DFT results

Formula; Space group; Case; Functional; Remark; Result
Mg7SiN6; #72; -; DFT (r2SCAN); -; "relative change in cell parameter a (%) for a relative volume change of 1% 0.25; per cent change in b-axis length for a unit-cell volume change of 1 per cent 0.24; Δc/c (%) per 1% ΔV/V 0.51"
Sm3Ru2Ge4; #12; -; DFT (r2SCAN); -; resistivity ρ at 300 K 67.0 micro-ohm cm
MnHfSe4; #10; at 600 K; r²SCAN+rVV10; -; "median speed of heat-carrying phonons along the lowest-κ direction 1.2 km s⁻¹; median lifetime of heat-carrying phonons along the direction of lowest thermal conductivity 30 ps"
CaAgScS3; #11; -; DFT (r2SCAN); -; "average on-site force constant of Ag 91 N/m; average on-site force constant of Ca 58 N/m; average on-site force constant of Sc 118 N/m; average on-site force constant of S 103 N/m"
TiSn3O8; #71; inner-shell 1s electrons of O atoms; hybrid DFT (HSE06); -; core-level-to-VBM binding energy difference 526.85 eV
Mg2MnSbO6; #1; -; r²SCAN+U; -; "RMS atomic displacement (Sb, a axis, 298 K) 0.051 Å; RMS atomic displacement (Sb, b axis, 298 K) 0.051 Å; rms thermal displacement of Sb atoms parallel to c at 298 K 0.052 Å; RMS atomic displacement (O, a axis, 298 K) 0.069 Å; RMS atomic displacement (O, b axis, 298 K) 0.068 Å; rms thermal displacement of O atoms parallel to c at 298 K 0.071 Å"
FeTa2S6; #8; holes in the valence band; r²SCAN+SOC; The undoped crystal's own electrons and holes change the coefficient by 10 μV/K or more up to 10¹⁸ per cm³ at 900 K, and the second set's often at heavier doping and lower temperature too. Those values hang on the gap, and on giving electrons and holes the same relaxation time. r2SCAN usually makes a gap too narrow. HSE06 gives these bands a gap of 1.79 eV; "absolute Seebeck coefficient S(T = 900 K) at doping level N = 1e+18 cm⁻³ 554 μV K⁻¹; absolute Seebeck coefficient S(T = 900 K) at doping level N = 1e+19 cm⁻³ 573 μV K⁻¹; absolute Seebeck coefficient S(T = 900 K) at doping level N = 1e+20 cm⁻³ 379 μV K⁻¹; absolute Seebeck coefficient S(T = 900 K) at doping level N = 1e+21 cm⁻³ 191 μV K⁻¹"
Ca5V3O13; #176; -; DFT (r2SCAN); -; "1D u_rms(Ca) at 298 K 0.101 Å; 1D u_rms(V) at 298 K 0.083 Å; 1D u_rms(O) at 298 K 0.123 Å"
BaSrMgSi2O7; #4; -; DFT (r2SCAN); -; "frequency of the strongest Raman-active phonon 895 cm-1; integrated intensity of the strongest Raman line as a percentage of the total 28; Raman efficiency dS/dΩ of the most intense line 21 ×10⁻⁹ per cm per sr; combined scattering efficiency of all Raman-active modes 77 ×10⁻⁹ per cm per sr; average high-frequency dielectric constant ε_∞ 2.77"
CaPtTeO6; #149; conduction-band electrons; HSE06+SOC; -; "peak thermoelectric power factor per relaxation time at 300 K 11 ×10¹⁰ W/(m K² s); peak thermoelectric power factor per relaxation time at 600 K 27 ×10¹⁰ W/(m K² s); peak thermoelectric power factor per relaxation time at 900 K 33 ×10¹⁰ W/(m K² s)"
InGaO3; #148; -; DFT (r2SCAN); -; "⟨ε_static⟩ 12.9; mean energy ⟨ħω⟩ of the polar phonon modes 73 meV; ⟨ħω_ph⟩ 44 meV"
MgAl2GeN4; #121; -; DFT (r2SCAN); -; "rms thermal displacement of N atoms parallel to c at 298 K 0.063 Å; rms vibrational amplitude of nitrogen in a direction perpendicular to c at 298 K 0.061 Å"
InIrSe3; #12; -; DFT (r2SCAN); -; "RMS atomic displacement (In, a axis, 298 K) 0.097 Å; RMS atomic displacement (In, b axis, 298 K) 0.096 Å; rms thermal displacement of In atoms parallel to c at 298 K 0.112 Å; RMS atomic displacement (Ir, a axis, 298 K) 0.066 Å; RMS atomic displacement (Ir, b axis, 298 K) 0.070 Å; rms thermal displacement of Ir atoms parallel to c at 298 K 0.081 Å"
Zn2NI; #62; -; DFT (r2SCAN); -; "RMS atomic displacement (Zn, a axis, 298 K) 0.133 Å; RMS atomic displacement (Zn, b axis, 298 K) 0.163 Å; rms thermal displacement of Zn atoms parallel to c at 298 K 0.150 Å; RMS atomic displacement (N, a axis, 298 K) 0.090 Å; RMS atomic displacement (N, b axis, 298 K) 0.099 Å; rms thermal displacement of N atoms parallel to c at 298 K 0.098 Å"
potassium metatitanate; #63; -; DFT (r2SCAN); -; "highest phonon frequency ω_max 858 cm-1; highest LO phonon frequency at Γ 858 cm-1; mean vibrational frequency 300 cm-1; Debye temperature from the mean phonon frequency 576 K; maximum phonon gap width Δω_max 69 cm-1; zero-point energy correction 55.8 meV/atom"
SrPd2In5; #71; -; DFT (r2SCAN); -; "electrical resistivity along the a axis at 300 K 12 micro-ohm cm; resistivity ρ_b at T = 300 K 20 micro-ohm cm; ρ (I ∥ c) at 300 K 16 micro-ohm cm"